ordered Hf0.5Zr0.5O2 (space group Pc, #7), complex formed by lanthanum substituting for zirconium and tungsten substituting for hafnium, polar orthorhombic phase, Hf and Zr in alternate (001) planes, charge +1
functional: r2SCAN meta-GGA
remark: such values missed their lab check
initial-state O 1s core-level shift ΔEB with respect to the perfect crystal for the atom at 0.9 Å from the defect centre: 0.81 eV
initial-state O 1s core-level shift ΔEB with respect to the perfect crystal for the atom at 2.1 Å from the defect centre: 1.53 eV
initial-state O 1s core-level shift ΔEB with respect to the perfect crystal for the atom at 2.2 Å from the defect centre: -0.08 eV
initial-state O 1s core-level shift ΔEB with respect to the perfect crystal for the atom at 2.6 Å from the defect centre: 0.73 eV
initial-state O 1s core-level shift ΔEB with respect to the perfect crystal for the atom at 2.7 Å from the defect centre: 0.73 eV
initial-state O 1s core-level shift ΔEB with respect to the perfect crystal for the atom at 2.9 Å from the defect centre: -0.02 eV

monoclinic HfO2, complex formed by scandium substituting for hafnium and tungsten substituting for hafnium, charge +1
functional: r2SCAN meta-GGA
remark: such values missed their lab check
initial-state O 1s BE shift vs. pristine bulk (one atom at 3.0 Å from the defect center, lower-valued of 2 distinct environments there): 0.08 eV
initial-state chemical shift of the oxygen 1s binding energy, referenced to the perfect lattice, for the atom with the higher value of 2 distinct kinds lying 3.0 Å from the centre of the defect: 0.78 eV
initial-state O 1s core-level shift ΔEB with respect to the perfect crystal for the atom at 3.3 Å from the defect centre: 0.87 eV
initial-state O 1s core-level shift ΔEB with respect to the perfect crystal for the atom at 3.4 Å from the defect centre: -0.05 eV
initial-state O 1s BE shift vs. pristine bulk (one atom at 3.8 Å from the defect center, lower-valued of 2 distinct environments there): -0.06 eV
initial-state chemical shift of the oxygen 1s binding energy, referenced to the perfect lattice, for the atom with the higher value of 2 distinct kinds lying 3.8 Å from the centre of the defect: 0.64 eV

α-Al2O3, complex formed by hafnium substituting for aluminum and an oxygen self-interstitial, charge +1
functional: r2SCAN meta-GGA
remark: such values missed their lab check
initial-state O 1s core-level shift ΔEB with respect to the perfect crystal for the atom at 1.1 Å from the defect centre: 2.17 eV
initial-state O 1s core-level shift ΔEB with respect to the perfect crystal for the atom at 1.7 Å from the defect centre: 0.54 eV
initial-state O 1s core-level shift ΔEB with respect to the perfect crystal for the atom at 1.9 Å from the defect centre: 0.58 eV
initial-state O 1s core-level shift ΔEB with respect to the perfect crystal for the atom at 2.0 Å from the defect centre: 0.86 eV
initial-state O 1s core-level shift ΔEB with respect to the perfect crystal for the atom at 2.2 Å from the defect centre: 3.12 eV
initial-state O 1s core-level shift ΔEB with respect to the perfect crystal for the atom at 2.7 Å from the defect centre: 0.54 eV

monoclinic ZrO2, complex formed by chlorine substituting for oxygen and gallium substituting for zirconium, charge 0, on the O site with 3 Zr at 2.05 to 2.16 Å
functional: r2SCAN meta-GGA
remark: such values missed their lab check
initial-state O 1s core-level shift ΔEB with respect to the perfect crystal for the atom at 5.2 Å from the defect centre: 0.21 eV
initial-state O 1s core-level shift ΔEB with respect to the perfect crystal for the atom at 5.3 Å from the defect centre: -0.14 eV
initial-state O 1s core-level shift ΔEB with respect to the perfect crystal for the atom at 5.4 Å from the defect centre: 0.23 eV